First-principles data

Calculations on an O vacancy with added S near the interface of amorphous SiO2 on amorphous InGaZnO4 (6.4 Å into the amorphous InGaZnO4 from interface 1) with r2SCAN meta-GGA (remark: one site in one model; one charge is only metastable; the glass itself may hold the carrier; includes a wider rearrangement of the stack; the same calculation in HSE06 missed its lab check) yield a (+2/+1) charge transition level above the VBM of amorphous InGaZnO<sub>4</sub> of 1.78 eV.
Calculations on O vacancy with added N near the amorphous Al<sub>2</sub>O<sub>3</sub>/amorphous InGaZnO<sub>4</sub> interface (in the amorphous Al<sub>2</sub>O<sub>3</sub>, 1.2 Å away from interface 1) with HSE06 hybrid DFT (remark: one site in one model; the passivant doesn't stay bonded at the defect; includes a wider rearrangement of the stack; an unsure charge correction; its depth differs with its charge; this method missed its lab check) yield a (+5/+4) charge transition level above the VBM of amorphous InGaZnO<sub>4</sub> of 1.02 eV.